Computed values

r²SCAN+rVV10 run on tetragonal Ti2CuIn [P4/mmm, no. 123] finished: largest atomic moment = 0.74 μB, magnetisation = 0.00 T, size of the spin polarisation at Fermi level = 0.00 %, lead of parallel spins over the best other order = -11 meV per magnetic atom
r²SCAN run on hexagonal Sc6MnSb2 [P-62m, no. 189] finished: largest atomic moment = 3.45 μB, magnetisation = 0.07 T, size of the spin polarisation at Fermi level = 11 %, lead of parallel spins over the best other order = 62 meV per magnetic atom